Calculations on TlAlF4 (I4/mcm) with PBE yield a formation energy per atom of -2.94 eV atom⁻¹.
With PET-OMat-S (machine-learned potential), we obtain for HfSi2N4 (I-42d) a formation energy per atom of -1.20 eV atom⁻¹.
Calculations on KW3O9 (P6mm) with PBEsol (remark: doubtful: it includes the strain energy of another functional's geometry) yield a formation energy per atom of -2.27 eV atom⁻¹.
Calculations on BaLiTeF (P4/nmm) with PBE+D3(BJ) yield a formation energy per atom of -2.36 eV atom⁻¹.
Calculations on NbSe2 (I41/a) with PBE (remark: doubtful: it includes the strain energy of another functional's geometry) yield a formation energy per atom of -0.62 eV atom⁻¹.
Calculations on BeCo3O4 (I-42m) with AM05 (remark: not the ground state; doubtful: it includes the strain energy of another functional's geometry) yield a formation energy per atom of -1.04 eV atom⁻¹.
With SevenNet-0 (machine-learned potential), we obtain for Ba2TiRuO6 (Fm-3m) a formation energy per atom of -2.46 eV atom⁻¹.
Calculations on Sn6C5Ge (R3) with PET-MAD-S 1.6 (machine-learned potential) yield a formation energy per atom of 0.75 eV atom⁻¹.
Calculations on ScGaO3 (P63/mmc) with PBEsol yield a formation energy per atom of -2.79 eV atom⁻¹.
Calculations on Al4TeSeS2 (P3m1) (P3m1 order with 0% unlike pairs) with PBE+D3 (remark: doubtful: it includes the strain energy of another functional's geometry) yield a formation energy per atom of -0.71 eV atom⁻¹.
Calculations on PbCdS2 (P3m1) with LDA yield a formation energy per atom of -0.48 eV atom⁻¹.
With PBE, we obtain for Hf5As5O2 (C2/m) a formation energy per atom of -1.32 eV atom⁻¹.
Calculations on AgLiClBr (P3m1) with PET-OMat-S (machine-learned potential) yield a formation energy per atom of -1.16 eV atom⁻¹.
With PET-OMat-S (machine-learned potential), we obtain for ScHfFe4 (F-43m) a formation energy per atom of -0.30 eV atom⁻¹.
With SCAN, we obtain for BaTiCO (P3m1) (remark: doubtful: it includes the strain energy of another functional's geometry) a formation energy per atom of -1.36 eV atom⁻¹.
Calculations on Ga5PAs4 (R3m) with PET-MAD-S 1.6 (machine-learned potential) yield a formation energy per atom of -0.45 eV atom⁻¹.
Calculations on ordered Ga0.875Al0.125Bi (P-4m2) with PBE (remark: doubtful: it includes the strain energy of another functional's geometry) yield a formation energy per atom of 0.04 eV atom⁻¹.
Calculations on GaAlO3 (Cm) with PBE+D3(BJ) (remark: doubtful: it includes the strain energy of another functional's geometry) yield a formation energy per atom of -2.40 eV atom⁻¹.
With PBE+D3(BJ), we obtain for MgZn3S4 (Pm) (Pm order with 33% unlike pairs) (remark: doubtful: it includes the strain energy of another functional's geometry) a formation energy per atom of -1.03 eV atom⁻¹.
With PBEsol, we obtain for ScAlO3 (R-3c) a formation energy per atom of -3.31 eV atom⁻¹.
With PBEsol, we obtain for Cu2InAlTe4 (I-4) a formation energy per atom of -0.24 eV atom⁻¹.
With PBE+U, we obtain for KBa4V3O12 (Im-3m) a formation energy per atom of -2.67 eV atom⁻¹.
With LDA, we obtain for InGa3P3As (P3m1) a formation energy per atom of -0.30 eV atom⁻¹.
With r²SCAN+rVV10, we obtain for Ge2BiAsTe5 (P3m1) (remark: doubtful: it includes the strain energy of another functional's geometry) a formation energy per atom of -0.07 eV atom⁻¹.
With LDA, we obtain for BaTaS3 (P63/mmc) a formation energy per atom of -1.68 eV atom⁻¹.
Calculations on Mn2Pt3Ni3 (P4mm) with r²SCAN yield a formation energy per atom of -0.38 eV atom⁻¹.
With LAK, we obtain for CuMnSe2 (R-3m) (remark: doubtful: it includes the strain energy of another functional's geometry) a formation energy per atom of -0.46 eV atom⁻¹.
With PBEsol, we obtain for GaGe (I-4m2) a formation energy per atom of 0.09 eV atom⁻¹.
Calculations on Y2Bi2SbCl (P3m1) with PBE+D3(BJ) yield a formation energy per atom of -0.59 eV atom⁻¹.
Calculations on W3TaFe8 (P3m1) with SevenNet-0 (machine-learned potential) yield a formation energy per atom of -0.18 eV atom⁻¹.
Calculations on HgMn6VO12 (P-1) with PBE+U yield a formation energy per atom of -1.89 eV atom⁻¹.
With r²SCAN, we obtain for HfSiC2 (P3m1) (remark: doubtful) a formation energy per atom of -0.21 eV atom⁻¹.